Simulation summary

formula; symmetry; system; functional; remark; ²⁵Mg quadrupolar coupling constant CQ [MHz]; spin density integrated over the atom's Voronoi cell [electrons]
MgO; Fm-3m; B on Mg's site next to Ti on Mg's site, charge 0, spin 3/2, about C1 symmetry, nucleus: Mg with 6 O at 2.02 to 2.12 Å and 1 B at 2.53 Å, 4.26 Å from the atom with the most spin; PBEsol on HSE06 geometries; "a state with opposed spins is lower; the ground state is unsure"; -3.21; 0.009